Computed values

Compound, Symmetry, Case, Method, Lowest optical phonon at the zone centre (negative if imaginary) [cm⁻¹]
ScGa2AlN4, P-42m, -, PBEsol, 181.6
Ba2FeI6, Fm-3m, -, SevenNet-l3i5 (machine-learned potential), -40.47
GaS, -, "sheet, -0.8% uniaxial strain in its plane, at right angles to a shortest lattice vector", revPBE+D3(BJ), 66.20
SrPbO3, I4/mcm, -, MACE-MPA-0 (machine-learned potential), -121.1
Zr2NbSiO8, Cmmm, -, SevenNet-l3i5 (machine-learned potential), 67.24
Ti2Si3C5, P3m1, -, PET-OMat-S (machine-learned potential), 93.84
ordered Ge0.75Si0.25, P3m1, strained +5.4% in shear between [1-100] and [0001], optB86b-vdW, 55.26
In3Li5O4, C2/m, -, SevenNet-0 (machine-learned potential), -175.2